DFT results

Calculations on NaTlNpCl6 (space group P-31c) with r2SCAN+rVV10 shifted to the HSE06 gap yield a refractive index n (λ → ∞) of 1.78, an ε_inf of 3.15, a RI at 589 nm of 1.82, a birefringence in the long-wavelength limit of 0.004, a refractive-index anisotropy at 589 nm of 0.003 and a constringence of 22. With r2SCAN shifted to the HSE06 gap, we obtain for AsO6RbW (space group P312) a refractive index n (λ → ∞) of 1.90, an ε_inf of 3.60, a RI at 589 nm of 1.95, a birefringence in the long-wavelength limit of 0.148, a refractive-index anisotropy at 589 nm of 0.170 and a constringence of 23. Calculations on C17H13Cl2NO4 (space group P-1) with r2SCAN+rVV10 shifted to the HSE06 gap yield a refractive index n (λ → ∞) of 1.80, an ε_inf of 3.23, a RI at 589 nm of 1.86, a birefringence in the long-wavelength limit of 0.326, a refractive-index anisotropy at 589 nm of 0.393 and a constringence of 14. Calculations on AgNi2F6 (space group P-1) with r2SCAN+U shifted to the HSE06 gap yield a refractive index n (λ → ∞) of 1.73, an ε_inf of 2.98, a RI at 589 nm of 1.93, a birefringence in the long-wavelength limit of 0.210, a refractive-index anisotropy at 589 nm of 0.418 and a direct absorption edge (α = 1 μm⁻¹) of 2.10 eV. With r2SCAN+U shifted to the HSE06 gap, we obtain for BaVAs2O8 (space group P21/c) a refractive index n (λ → ∞) of 1.80, an ε_inf of 3.24, a RI at 589 nm of 1.82, a birefringence in the long-wavelength limit of 0.060, a refractive-index anisotropy at 589 nm of 0.063 and a constringence of 45. Calculations on AgCoF6Fr2 (space group Immm) with r2SCAN+U shifted to the HSE06 gap yield a refractive index n (λ → ∞) of 1.72, an ε_inf of 2.96, a RI at 589 nm of 1.78, a birefringence in the long-wavelength limit of 0.020, a refractive-index anisotropy at 589 nm of 0.061 and a constringence of 9.9. Calculations on Rb2SrCd2O4 (space group C2/m) with r2SCAN shifted to the HSE06 gap yield a refractive index n (λ → ∞) of 1.86, an ε_inf of 3.45, a RI at 589 nm of 1.93, a birefringence in the long-wavelength limit of 0.186, a refractive-index anisotropy at 589 nm of 0.216 and a direct absorption edge (α = 1 μm⁻¹) of 2.76 eV. Calculations on AgCo(SO4)2 (space group P-1) with r2SCAN+U shifted to the HSE06 gap yield a refractive index n (λ → ∞) of 1.98, an ε_inf of 3.91, a RI at 589 nm of 2.37, a birefringence in the long-wavelength limit of 0.133, a refractive-index anisotropy at 589 nm of 0.460 and a direct absorption edge (α = 1 μm⁻¹) of 2.14 eV. With r2SCAN shifted to the HSE06 gap, we obtain for CsF2 (space group I4/mmm) a refractive index n (λ → ∞) of 1.55, an ε_inf of 2.40, a RI at 589 nm of 1.58, a birefringence in the long-wavelength limit of 0.352, a refractive-index anisotropy at 589 nm of 0.412 and a direct absorption edge (α = 1 μm⁻¹) of 4.46 eV. With r2SCAN+rVV10 shifted to the HSE06 gap, we obtain for NpRb2ScSe4 (space group P2/m) a refractive index n (λ → ∞) of 2.43, an ε_inf of 5.91, a RI at 589 nm of 3.11, a birefringence in the long-wavelength limit of 0.351, a refractive-index anisotropy at 589 nm of 1.210 and a direct absorption edge (α = 1 μm⁻¹) of 1.47 eV. With r2SCAN shifted to the HSE06 gap, we obtain for LaN3Ta (space group C2/m) a refractive index n (λ → ∞) of 2.67, an ε_inf of 7.14, a RI at 589 nm of 2.90, a birefringence in the long-wavelength limit of 0.313, a refractive-index anisotropy at 589 nm of 0.495 and a direct absorption edge (α = 1 μm⁻¹) of 2.76 eV. Calculations on AgAlS4Si (space group I-4) with r2SCAN shifted to the HSE06 gap yield a refractive index n (λ → ∞) of 2.22, an ε_inf of 4.93, a RI at 589 nm of 2.30, a birefringence in the long-wavelength limit of 0.048, a refractive-index anisotropy at 589 nm of 0.050 and a constringence of 22. Calculations on calcium zirconium trioxide (space group I4/mcm) with r2SCAN shifted to the HSE06 gap yield a refractive index n (λ → ∞) of 1.99, an ε_inf of 3.94, a RI at 589 nm of 2.02, a birefringence in the long-wavelength limit of 0.029, a refractive-index anisotropy at 589 nm of 0.029 and a constringence of 37. In the lab, CaZrO3 (orthorhombic perovskite, Pnma) shows a refractive index of 2.06 (at 589 nm, greatest principal value). With r2SCAN shifted to the HSE06 gap, we obtain for CaTiSeO6 (space group P-31c) a refractive index n (λ → ∞) of 1.97, an ε_inf of 3.89, a RI at 589 nm of 2.02, a birefringence in the long-wavelength limit of 0.153, a refractive-index anisotropy at 589 nm of 0.173 and a constringence of 28. Calculations on GeIn4S4 (space group Pa-3) with r2SCAN shifted to the HSE06 gap yield a refractive index n (λ → ∞) of 2.69, an ε_inf of 7.24, a RI at 589 nm of 3.09, a direct absorption edge (α = 1 μm⁻¹) of 2.04 eV, a computed E_onset − Eg of 0.02 eV and a direct absorption edge (α = 10 μm⁻¹) of 2.99 eV. With r2SCAN shifted to the HSE06 gap, we obtain for CuO7P2Zn (space group C2) a refractive index n (λ → ∞) of 1.71, an ε_inf of 2.93, a RI at 589 nm of 1.74, a birefringence in the long-wavelength limit of 0.101, a refractive-index anisotropy at 589 nm of 0.116 and a constringence of 40. With r2SCAN+rVV10 shifted to the HSE06 gap, we obtain for Cs3HoS6Y2 (space group C2/m) a refractive index n (λ → ∞) of 2.17, an ε_inf of 4.70, a RI at 589 nm of 2.26, a birefringence in the long-wavelength limit of 0.049, a refractive-index anisotropy at 589 nm of 0.062 and a constringence of 16. With r2SCAN+rVV10 shifted to the HSE06 gap, we obtain for BaSe3Si (space group P2_1/c) a refractive index n (λ → ∞) of 2.18, an ε_inf of 4.75, a RI at 589 nm of 2.29, a birefringence in the long-wavelength limit of 0.126, a refractive-index anisotropy at 589 nm of 0.153 and a constringence of 15. Calculations on C14H8Br6 (space group P-1) with r2SCAN+rVV10 shifted to the HSE06 gap yield a refractive index n (λ → ∞) of 1.94, an ε_inf of 3.77, a RI at 589 nm of 2.03, a birefringence in the long-wavelength limit of 0.282, a refractive-index anisotropy at 589 nm of 0.370 and a constringence of 13. Calculations on Mg3Se2Te (space group Cc) with r2SCAN+rVV10 shifted to the HSE06 gap yield a refractive index n (λ → ∞) of 2.17, an ε_inf of 4.70, a RI at 589 nm of 2.27, a birefringence in the long-wavelength limit of 0.002, a refractive-index anisotropy at 589 nm of 0.002 and a constringence of 15. With r2SCAN+rVV10 shifted to the HSE06 gap, we obtain for InK3Np2S6 (space group C2/m) a refractive index n (λ → ∞) of 2.64, an ε_inf of 6.95, a RI at 589 nm of 1.53, a birefringence in the long-wavelength limit of 0.713, a refractive-index anisotropy at 589 nm of 1.207 and a direct absorption edge (α = 1 μm⁻¹) of 1.29 eV. With r2SCAN shifted to the HSE06 gap, we obtain for KLi6O6Ta (space group R-3m) a refractive index n (λ → ∞) of 1.78, an ε_inf of 3.16, a RI at 589 nm of 1.80, a birefringence in the long-wavelength limit of 0.035, a refractive-index anisotropy at 589 nm of 0.038 and a constringence of 44. Calculations on Bi6HfO8(PO4)2 (space group C2) with r2SCAN shifted to the HSE06 gap+SOC yield a refractive index n (λ → ∞) of 2.17, an ε_inf of 4.69, a RI at 589 nm of 2.24, a birefringence in the long-wavelength limit of 0.101, a refractive-index anisotropy at 589 nm of 0.115 and a constringence of 22. Calculations on BCrO4Pb (space group Pnma) with r2SCAN+U shifted to the HSE06 gap yield a refractive index n (λ → ∞) of 2.09, an ε_inf of 4.37, a RI at 589 nm of 2.15, a birefringence in the long-wavelength limit of 0.138, a refractive-index anisotropy at 589 nm of 0.162 and a constringence of 24.